Calculated properties

HfO2 in the polar orthorhombic Pca2_1 structure doped with Si at 3.12% of cation sites and containing uncompensated O vacancies at 3.12% of O sites (0 GPa, Hf31SiO62 quasirandom supercell, single configuration) was studied in PBEsol (remark: not checked against measurements), where its average clamped static dielectric constant equals 22.7, its tr(ε∞)/3 equals 5.57, its εaa(0) at fixed strain, a being the long axis equals 20.3, its ε22(0), electronic plus ionic, at fixed strain equals 25.0 and its εc at fixed strain (static, polar axis) equals 22.9. An O atom (bonded to 3 In and 1 Zn at 2.05 to 2.49 Å) in amorphous phase of In-Ga-Zn-O with 1:1:2 cation stoichiometry (pristine structure from quench run 5) was studied in r²SCAN with semicore states (remark: such values missed their lab check; a learned potential made the glass), where its nuclear quadrupole coupling constant C_Q of ¹⁷O equals 3.47 MHz. Within ωB97M-V//ωB97X-D3(BJ), the gas-phase protolysis RhCp(CO)2 + CH3OH → Rh(CH3O)(CO)2 + CpH (remark: this method missed its lab check on transition metals' reaction enthalpies) is found to have an enthalpy of reaction at 298 K of 179.5 kJ/mol, a ΔG of reaction at 100 °C and 1 bar of 169.9 kJ/mol, a ΔG of reaction at 200 °C and 1 bar of 167.7 kJ/mol, a ΔG of reaction at 300 °C and 1 bar of 165.5 kJ/mol and a ΔG of reaction at 400 °C and 1 bar of 163.5 kJ/mol. the gas-phase reaction Pt(CH3)3Cp → Pt(CH3)2 + cyclo[CH(CH3)CHCHCHCH] was studied in rev-vdW-DF2//PBE0-D3(BJ) (remark: the same calculation in ωB97M-V missed its lab check on main-group barriers), where its activation enthalpy at 298 K (one step) equals 176.4 kJ/mol. the reaction SiH* → H* + Si* on Si-terminated C54-TiSi2(111) was studied in harmonic transition-state theory on RPBE//rev-vdW-DF2, where its log10 of the forward rate constant in s⁻¹ at 200 °C equals 9.9, its log10 of the forward rate constant in s⁻¹ at 300 °C equals 10.5 and its log10 of the forward rate constant in s⁻¹ at 400 °C equals 10.9. Within LAK on r²SCAN geometries, an O atom (bonded to 4 In; 3.70 Å from the defect) at interstitial H (charge +1; as a hydroxyl; nearest metals Ga at 2.7 Å, In at 2.8 Å, In at 2.8 Å, In at 2.8 Å and Zn at 2.9 Å) in amorphous phase of In-Ga-Zn-O with 3:1:2 cation stoichiometry (remark: such values missed their lab check; a learned potential made the glass; includes a lasting rearrangement of the glass) is found to have a nuclear quadrupole coupling constant C_Q of ¹⁷O of -3.11 MHz. Within ωB97M-V//PBE0-D3(BJ), the gas-phase reaction B(NMe2)2(OiPr) → B(NMe2)2 + OiPr (remark: not checked against measurements) is found to have a bond dissociation enthalpy at 298 K of 542.2 kJ/mol, a reaction Gibbs energy, ΔrG, at T = 298 K and p = 1 bar of 482 kJ/mol, a reaction Gibbs energy, ΔrG, at T = 500 K and p = 1 bar of 439 kJ/mol and a reaction Gibbs energy, ΔrG, at T = 700 K and p = 1 bar of 397 kJ/mol. Hafnium at the gallium position (HfGa) in CuAu-I ordered In0.5Ga0.5As (space group No. 115) (In and Ga in alternate (001) planes (the real alloy is mostly random), charge +1, atom: In with 4 As at 2.62 to 2.66 Å, 4.2 Å from the defect) was studied in r²SCAN, where its ground-state Bader charge of In equals 0.71 e and its Bader charge difference Δq of In (defective minus pristine crystal) equals 0.00 e.